First-principles data

[RPBE//r²SCAN+rVV10] bare cubic TaN(100), distorted, reaction HfCp(OMe)3 → Hf(C5H5)(OMe)2* + OMe* (HfCp(OMe)3 = (cyclopentadienyl)trimethoxohafnium), 1.54 nm² of surface per supercell (remark: not checked against measurements; a structure isn't fully relaxed; its electronic state is in doubt; the ideal slab's distortion is peculiar to this cell): ΔE, separated reactants → adsorbed products, annealed surface = -0.70 eV
[transition-state theory on ωB97M-V//r²SCAN+rVV10] a-HfO2 slab with 6.7 surface OH per nm², reaction Hf(NEtMe)4 → HfC12H32N4(H)* (in which the surface's O-H bond parts, with what it took from the surface in brackets; Hf(NEtMe)4 = tetrakis(ethylmethylamido)hafnium) at a full inhibitor layer of aniline (bound by aniline + OH* → C6H6N* + H2O; 4.2 per nm²), less one molecule per cell,, in-plane cell area 1.19 nm², pressure of the gas 10 Pa (remark: not checked against measurements; crowded by its periodic images; one patch of a glass that a learned potential made; the product can fall back, so it assumes a further step that takes 1 s; with estimated vibrations): common logarithm of the net per-site reaction rate in s⁻¹ at 150 °C, competition from other reactions ignored = -3.1, common logarithm of the net per-site reaction rate in s⁻¹ at 250 °C, competition from other reactions ignored = -6.0, common logarithm of the net per-site reaction rate in s⁻¹ at 350 °C, competition from other reactions ignored = -8.0